Calculated properties

- 2H-WSe2, (H_i–O_Se) defect complex, 2H polytype, at the measured lattice, charge -1, atom: Se with 3 W at 2.52 Å, 3.3 Å from the defect: DFT-r2SCAN ground-state Bader charge of Se -0.53 e, defect-induced change in the Bader charge on selenium 0.02 e
- gaseous hydrogen selenide (H2Se), Se atom (bonded to 2 H), isolated gas-phase molecule: r²SCAN on r²SCAN+rVV10 geometries ground-state Bader charge of Se 0.14 e, Se Bader charge (core-hole state, incl. hole charge) 0.35 e